{"formula": "monoclinic BaGeF₄", "sg": "C2/m", "xc": "r2SCAN+rVV10", "computed excess of a free layer's least direct gap over its band gap [eV]": 0.20, "depth of a free layer's highest filled level below the vacuum's [eV]": 6.72, "step in the vacuum level across a free layer [eV]": 0.00, "computed excess of a free layer's band gap over the crystal's [eV]": 0.80, "net moment of a free layer [μB per nm²]": 0}
{"formula": "orthorhombic CdNH₂I", "sg": "Pmm2", "xc": "r2SCAN+rVV10", "computed excess of a free layer's least direct gap over its band gap [eV]": 0.09, "depth of a free layer's highest filled level below the vacuum's [eV]": 4.63, "step in the vacuum level across a free layer [eV]": 2.54, "computed excess of a free layer's band gap over the crystal's [eV]": -0.30, "net moment of a free layer [μB per nm²]": 0}
{"formula": "tetragonal LiClO₄", "sg": "I4̄2m", "xc": "r2SCAN+rVV10", "computed excess of a free layer's least direct gap over its band gap [eV]": 0.61, "depth of a free layer's highest filled level below the vacuum's [eV]": 8.33, "step in the vacuum level across a free layer [eV]": 0.00, "computed excess of a free layer's band gap over the crystal's [eV]": 0.08, "net moment of a free layer [μB per nm²]": 0}
{"formula": "trigonal MgH₆C₂O₆S₂", "sg": "P3̄", "case": "orbitals: C H Mg O S", "xc": "r2SCAN+rVV10", "computed excess of a free layer's least direct gap over its band gap [eV]": 0.28, "depth of a free layer's highest filled level below the vacuum's [eV]": 5.78, "step in the vacuum level across a free layer [eV]": 0.00, "computed excess of a free layer's band gap over the crystal's [eV]": 0.01, "net moment of a free layer [μB per nm²]": 0}